According to transition-state theory on r2SCAN+rVV10 (no better than guessing on published processes), the initial uptake of MoO2Br2 with no inhibitor on TiN(111) with a full O layer on the sites of the next N layer and one third of the O terminated by H, versus amorphous SiO$_2$ (4.1 OH/nm²) (10 Pa precursor partial pressure) (remark: this method missed its lab check on sticking probabilities; first steps on ideal surfaces, not a film's selectivity; one patch of a glass that a learned potential made; the limits are for a further step that takes 1 s or no time; the slab has a lower form; this approach missed its lab check on selectivity; uptake on oxidised TiN may be too low) has a lower end of the estimated range of log10 of the oxidised TiN versus SiO$_2$ uptake-rate ratio at 250 °C of -0.4, a lower end of the estimated range of log10 of the oxidised TiN versus SiO$_2$ uptake-rate ratio at 400 °C of -0.3, a lower end of the estimated range of log10 of the oxidised TiN versus SiO$_2$ uptake-rate ratio at 550 °C of -0.2, an upper limit of the common logarithm of the ratio of the uptake rate on oxidized TiN to that on SiO$_2$ at 250 °C of 4.6, an upper limit of the common logarithm of the ratio of the uptake rate on oxidized TiN to that on SiO$_2$ at 400 °C of 4.7 and an upper limit of the common logarithm of the ratio of the uptake rate on oxidized TiN to that on SiO$_2$ at 550 °C of 4.7.